Computed values

r2SCAN with HSE06's shift run on amorphous Ge–Se (13 at.% Ge and 87 at.% Se) (remark: a learned potential made the glass; this method failed a lab check: Tauc gap, between like materials) finished: calculated Tauc band gap = 1.704 eV
r2SCAN with HSE06's shift run on amorphous Ge–Sb–Se (42 at.% Ge, 19 at.% Sb and 39 at.% Se) (remark: a learned potential made the glass; this method failed a lab check: Tauc gap, between like materials) finished: calculated Tauc band gap = 0.624 eV
r2SCAN with HSE06's shift run on amorphous HfAlON (25.9 at.% Hf, 14.6 at.% Al, 30.9 at.% O and 28.5 at.% N) (remark: a learned potential made the glass) finished: calculated Tauc band gap = 3.630 eV, index of refraction at 633 nm = 2.295
r2SCAN with HSE06's shift run on amorphous As24Ga14Sb14Se48 (remark: a learned potential made the glass; this method failed a lab check: Tauc gap, between like materials) finished: calculated Tauc band gap = 1.233 eV